Q: What does r2SCAN give for VAcCeN4 (space group Cmcm, No. 63)?
A: The minimum V–N interatomic distance is 1.77 angstrom, the minimum Ce–N interatomic distance is 2.11 angstrom and the minimum Ac–N interatomic distance is 2.67 angstrom.

Task: estimate the r2SCAN result for AuNiSe2 (space group P63/mmc, No. 194).
Answer: average Bader charge of Ni 0.59 e, average Bader charge of Au 0.03 e and average Bader charge of Se -0.31 e

Task: estimate the r2SCAN+U shifted to the HSE06 gap result for TlMnMoF6 (space group P-31c).
Answer: refractive index n (λ → ∞) 1.60, electronic dielectric constant 2.57, n(589 nm) 1.63, Δn (long-wavelength limit) 0.015, refractive-index anisotropy at 589 nm 0.016 and Abbe no. 35

Task: estimate the r2SCAN+U result for RaCo2CmO5 (space group P4/mmm, No. 123).
Answer: electronic density of states N(E_F) with SO coupling 0.37 per eV per atom

Task: estimate the r2SCAN with spin–orbit coupling result for C10H10FN2O2V (space group C2/c, No. 15).
Answer: valence-band spin splitting Δ_v 0.00 meV, coefficient α of the SOC-induced valence-band spin splitting 0.00 eV Å, conduction-band spin splitting 0.00 meV and spin-splitting parameter α of the conduction band 0.00 eV Å

Q: What does r2SCAN give for ScNaFr2F6 (space group Fm-3m, No. 225)?
A: The conduction-band effective mass is 24.00 m0.

Q: What does r2SCAN give for Sn2AgCuCa (space group I-4m2, No. 119)?
A: The enthalpy of formation is -0.27 eV atom⁻¹.

Task: estimate the r2SCAN result for NbAgF6 (space group R-3, No. 148).
Answer: average Bader volume of Ag 20.4 Å³, average Bader volume of Nb 8.5 Å³ and average Bader volume of F 16.1 Å³